DFT results

When an H atom (of a hydroxyl; nearest O at 0.988 and 1.81 Å; its O has In at 2.06 Å (which has 5 O), In at 2.10 Å (6 O)) at interstitial H (charge +1; as a hydroxyl; nearest metals In at 2.6 Å, In at 2.6 Å, Ga at 2.8 Å, Zn at 3.1 Å and In at 3.1 Å) in InGaZnO4 in a low-density amorphous state at 5.53 g/cm³ is calculated with LAK on r²SCAN geometries (remark: such values missed their lab check, which had only other elements; a learned potential made the glass; includes a lasting rearrangement of the glass), the quadrupole coupling C_Q of ²H is 0.223 MHz and the field-gradient asymmetry η is 0.07.